DFT results

Compound & Method & Interfacial separation [Å] \\
\hline
Ag (111) on a SnO$_2$ (101) (rutile type) substrate & r2SCAN+rVV10 & 1.98 \\
Cu(111) on CdF2(111) (fluorite structure) & r2SCAN+rVV10 & 2.15 \\